An arsenic atom occupying a tellurium lattice site (next to 3 In) in AgIn5Te8 in No. 111 (substitution level 1/16) was studied in LDA (remark: doubtful), where its total spin magnetic moment of the cell equals 0.034 Bohr magnetons and its maximum site-projected spin moment equals 0.003 Bohr magnetons.